With MACE-MPA-0 (machine-learned potential), we obtain for tetragonal Sc₄AsS₄ (I4/m, No. 87) a lowest optical phonon at the zone centre (negative if imaginary) of 79.23 cm⁻¹.

With PET-MAD-S 1.6 (machine-learned potential), we obtain for Hf4AlC2Se (P-6m2) a lowest optical phonon at the zone centre (negative if imaginary) of 64.50 cm⁻¹.

With Stillinger-Weber (force field), we obtain for trigonal Hg₅ZnSe₅Te (P3, No. 143) a lowest optical phonon at the zone centre (negative if imaginary) of 47.10 cm⁻¹.

Calculations on tetragonal potassium monouranate (I4/mmm, No. 139) with PBEsol yield a lowest optical phonon at the zone centre (negative if imaginary) of 91.99 cm⁻¹, a mean electronic relative permittivity of 3.847, a long-wavelength refractive index (mean over directions) of 1.961 and a birefringence (extraordinary less ordinary index) of -0.277.

Calculations on LiIrS2 (P-3m1) with r2SCAN+D3(BJ) yield a lowest optical phonon at the zone centre (negative if imaginary) of 181.1 cm⁻¹, a mean electronic relative permittivity of 10.28 and a long-wavelength refractive index (mean over directions) of 3.207.

Calculations on InBPSb (P2221) with PET-MAD-S 1.6 (machine-learned potential) (remark: doubtful: it relaxed to a cell whose proportions differ from the given one's by over 8%) yield a lowest optical phonon at the zone centre (negative if imaginary) of -37.11 cm⁻¹.

With PBEsol, we obtain for SrMgAg5 (I-4m2) a lowest optical phonon at the zone centre (negative if imaginary) of 66.69 cm⁻¹.

Calculations on hexagonal Ga₂TeSe (P6̄m2, No. 187) with BLYP+D3(BJ) (remark: doubtful: it relaxed to a cell whose proportions differ from the given one's by over 8%) yield a lowest optical phonon at the zone centre (negative if imaginary) of 29.31 cm⁻¹.